{"compound": "Ir2Te3", "space_group": "Pbcn", "method": "r2SCAN", "bulk modulus B_0 [GPa]": 132}